Calculated properties

HSE06 hybrid DFT run on SnPbTe2 in P4/mmm, No. 123, (110) surface plane, 9.5 Å slab finished: computed VBM–CBM gap = 0.72 eV
r2SCAN+D3(BJ) run on SnTiS2Te2 in P3m1, No. 156, Bi-on-Sn substitution (Bi(Sn)), on 1 of 4 sublattice sites finished: cell length a = 3.750 Å, lattice parameter c = 12.80 Å, average distance from the dopant site to its 3 nearest neighbors = 2.728 Å, relative change in mean atomic volume = 1.179 %
PBE0 run on Ti2PbBaO6 in Imm2, No. 44, Fe-on-Ti substitution (Fe(Ti)), Fe doping level: 12.5% finished: computed HOMO-LUMO gap = 1.866 eV, net magnetic moment of the simulation cell (spin only) = 4 Bohr magnetons, largest local spin magnetic moment μ_spin = 3.236 Bohr magnetons
HSE06 hybrid DFT run on lanthanum copper oxyselenide in P4/nmm, No. 129, (100) surface plane, 4.0 Å slab finished: computed smallest valence-to-conduction band gap at the same k-point = 2.082 eV [experimental value: bulk LaCuOSe (ZrCuSiAs type, P4/nmm): band gap = 2.8 eV]